Calculated properties

According to HSE06, an O vacancy near the interface of amorphous Al2O3 on amorphous SiO2 (5.2 Å into the amorphous Al2O3 from interface 1) (remark: one site in one model; one charge is only metastable; the glass itself may hold the carrier; includes a wider rearrangement of the stack; the carrier is trapped on other atoms nearby; this method missed its lab check) has a 0/-1 trap level above the valence band edge of amorphous Al2O3 of 5.49 eV.